Computed values

Q: What does r2SCAN+SOC give for ThAsTe (P4/nmm)?
A: The density of states within about 0.4 eV of the Fermi level is 0.253 states/eV per atom.